First-principles data

rev-vdW-DF2 gives the band of the umbrella of CH3 bonded to O (3 modes per cell) at the reacting site after the step O-H* + Si(nPr)(OMe)3 → O-Si(OMe)3* + C3H8 on α-cristobalite SiO2(101) with 4.9 single silanols per nm² (1.6 nm² cell) (remark: such values missed their lab check in r2SCAN+rVV10; the product may have lower forms) a harmonic freq. (intensity-weighted avg.) of 1431 cm⁻¹. r2SCAN gives H_i point defect near the interface of a-Al2O3 on a-SiO2 (3.6 Å deep in the amorphous SiO2 measured from interface #1, number of bonds: 1 to O for charge +1 e, 1 to Si for charge -1 e) (remark: one site in one model; its depth differs with its charge; the same calculation in HSE06 missed its lab check) an effective correlation energy U for defect charge q = 0 of -2.97 eV. r2SCAN gives a Zn atom (bonded to 4 O; to 5 O without the defect; 1.95 Å from the defect) at an O vacancy (charge 0; the missing O was bonded to 2 Ga and 1 Zn; nearest metals Ga at 1.5 Å, Ga at 1.5 Å, Zn at 2.0 Å, Ga at 2.9 Å and Zn at 3.5 Å) in amorphous In-Ga-Zn oxide (In:Ga:Zn = 1:3:2) (remark: such values missed their lab check; a learned potential made the glass) a zinc-67 quadrupolar coupling C_Q of 35.8 MHz and a quadrupole asymmetry parameter η of 0.44. r2SCAN+rVV10 gives a surface Ge atom (bonded to 3 Ge, and to S of the adsorbate; 0.5 Å below the adsorbate-free surface's top heavy atom) beside the adsorbed product of the step H2S → SH* + H* (H2S dissociates at a bond to H) on unpassivated germanium (100) in the p(2×2) tilted-dimer structure (at a coverage of 0.78/nm²) (remark: the product may have lower forms) a min. Ge-Ge bond distance of 2.46 angstrom, a d_max(Ge–Ge) of 2.51 angstrom and a distance from surface Ge to the bonded S atom of the adsorbate of 2.25 angstrom. HSE06 on r2SCAN+rVV10 geometries predicts that Y-doped polar orthorhombic HfO2 (Pca2₁) with Y on 12.5% of cation sites and charge-compensating vacancies on 3.12% of O sites ((111) epitaxial film, +2% biaxial strain, alloy modeled by one Hf28Y4O62 SQS, polarization reversal of 32 formula units along the lowest path found without constraints) has a calculated VBM–CBM gap (at the transition state) of 5.43 eV. harmonic transition-state theory on rev-vdW-DF2 predicts that AlCl3* dissociation into AlCl2* and Cl* on Al-terminated Al3Ti(110) with 6.4 preadsorbed I atoms per nm² (surface cell area 1.4 nm²) (remark: this method missed its lab check on clean surfaces' barriers; an adsorbed state may be short-lived; the layer has a lower arrangement that the search missed; the saddle has no imaginary mode on a rigid slab; getting through the layer probably has a higher barrier; the saddle is mainly another motion than the bond's breaking; may be too fast, as any rise to the separated fragments isn't counted) has a 200 °C forward rate constant, log10(k/s⁻¹) of -3.2, a 300 °C forward rate constant, log10(k/s⁻¹) of -0.6 and a 400 °C forward rate constant, log10(k/s⁻¹) of 1.2. PBEsol at r2SCAN's lattice predicts that an interstitial H atom next to the Se vacancy in zinc-blende ZnSe (q = -1, C2v) (remark: the cell may be too small) has a mean bond length d_H–Zn from the defect H to its 2 nearest Zn atoms (64-atom host supercell, 1×1×1 k-mesh) of 1.735 angstrom. r2SCAN ΔSCF gives Zr replacing Sc next to Al replacing Sc in cubic Sc2O3 (charge -1, on the Sc site with 6 O at 2.12 Å and the Sc site with 6 O at 2.08 to 2.16 Å, atom: Zr with 6 O at 2.06 to 2.35 Å, part of the defect) (remark: such values missed their lab check, which had only other elements) a Zr 3d core-level binding energy shift relative to substitutional Zr on the Sc site in charge state +1 of -1.97 eV, a Zr 3d BE shift due to initial-state effects, relative to the Zr-on-Sc defect at q = +1 of -1.22 eV and a final-state screening term in ΔEB(Zr 3d) relative to Zr_Sc(q = +1) of -0.75 eV. HSE06 ΔSCF on r2SCAN+rVV10 geometries gives a C atom (in C4F5; bonded to F and 2 C, and to N of the surface) of reacted octafluorocyclobutane (split into C4F5 (on N and Si) and 3 × F (on Si)) on bare (0001)-oriented β-Si3N4 surface (at a coverage of 0.67/nm²) (remark: not checked against measurements; the surface is metastable, as it has a lower form; other products may be lower) a core-level C 1s binding-energy shift (relative to C bonded to 2 F and 2 C in gaseous C4F8) of -2.09 eV. PBEsol predicts that polar orthorhombic (Pca21) HfO2 (clamped to the polar phase's (101) plane at +3% biaxial strain, in its own lowest orientation) (remark: not checked against measurements) has an energy relative to the polar o-phase (Pca2_1) film of 0.0 meV per formula unit. rev-vdW-DF2 gives the splitting of surface-bound SiHCl3 into surface-bound SiCl3 and one hydrogen adatom on the Si termination of C54-TiSi2(111) precovered with CH3CH(CH3)O at an areal density of 4.4 nm⁻² (surface cell area 1.36 nm²) (remark: this method missed its lab check on clean surfaces' barriers; the surface itself rearranges; the layer rearranges into a lower form than its reference; the layer has a lower arrangement that the search missed; the barrier may be too high, as the path starts above the reactants' lowest state; counts from the reactant's rearranged layer; the top may be too high, as its layer is in a higher form than the reactant's; the search may have missed a lower arrangement of the layer; the barrier may be too low, as DFT didn't follow the whole path) an activation energy from the adsorbed reactant of 1.67 eV. LAK ΔSCF on r2SCAN geometries gives an In atom (with a share of the trapped electrons; neighbours O at 2.11, 2.21, 2.23, 2.37 and 2.38 Å; nearest metal In at 2.80 Å; 4.42 Å from the defect) at an O vacancy holding one H (charge -1; as H on metal; the missing O was bonded to 3 In and 1 Ga; nearest metals Ga at 2.0 Å, In at 2.3 Å, In at 2.3 Å, In at 2.4 Å and Ga at 2.8 Å) in amorphous indium gallium zinc oxide with an atomic ratio of In:Ga:Zn = 2:3:1 (remark: not checked against measurements; a learned potential made the glass; it may ionize in a larger cell; metals trap two of the electrons, and in HSE06 such forms are almost never as stable as charge +1; includes a lasting rearrangement of the glass; without the cell's charged background, about 0.2 eV higher per unit of positive charge) a ΔEB(In 3d) with respect to the pristine-film In average of -0.74 eV. HSE06 on r2SCAN geometries predicts that an O atom (bonded to 2 Ga and 1 Zn; 2.64 Å from the defect) at an O vacancy holding one H (charge +1; as H on metal; the missing O was bonded to 1 Ga and 3 Zn; nearest metals Ga at 1.8 Å, Zn at 2.1 Å, Zn at 2.4 Å, Zn at 2.5 Å and In at 3.2 Å) in amorphous indium gallium zinc oxide with an atomic ratio of In:Ga:Zn = 3:2:1 (remark: such values missed their lab check; a learned potential made the glass) has a NQCC C_Q for ¹⁷O of 5.53 MHz. r2SCAN+rVV10 gives the band of the Si-O stretch of O bonded to Hf and Si (mixed with the antisymmetric Hf-O stretch of O bonded to Hf and Si; the lower in wavenumber of 2 such; one mode per cell) at the reacting site after the step O-H* + O-HfCl3* → (O)2HfCl2* + HCl (earlier: HfCl4 binds at O-H and loses Cl as HCl) on Si(100)-(2×1) with 0.5 ML OH and 0.5 ML H (one of each on every dimer, OH all on one side of the row) (cell area 1.2 nm²) (remark: the product may have lower forms) a harmonic frequency of 830 cm⁻¹ and a harmonic frequency of the deuterated isotopologue (D replacing H) of 830 cm⁻¹. HSE06 (partly with r2SCAN force constants) + T-matrix predicts that an interstitial Au atom in ZB InP (in the q = +1 charge state) (remark: not checked against measurements; the defect's scattering is probably a little low; a charged defect's resonance can depend on the cell's size; rough, as an atom is too loosely held to be harmonic) has a minimum resonant phonon-scattering frequency, sharp or broad, from the phase shifts δ(ω) of 0.88 THz. LAK on r2SCAN geometries gives a Ga atom (with a share of the trapped electrons; neighbours O at 1.91, 1.92 and 1.95 Å; nearest metal In at 2.66 Å; 1.57 Å from the defect) at an O vacancy holding one H (charge -1; as H on metal; the missing O was bonded to 1 In and 2 Ga; nearest metals Ga at 1.6 Å, In at 1.7 Å, Ga at 2.2 Å, Ga at 3.3 Å and In at 3.4 Å) in amorphous In-Ga mixed oxide with a molar In-to-Ga ratio of 1:5 (remark: such values missed their lab check; a learned potential made the glass; metals trap two of the electrons, and in HSE06 such forms are almost never as stable as charge +1; includes a lasting rearrangement of the glass; the sign means little, as η is near 1) a ⁷¹Ga quadrupolar coupling constant C_Q of -24.5 MHz and a quadrupole asymmetry parameter η of 0.92.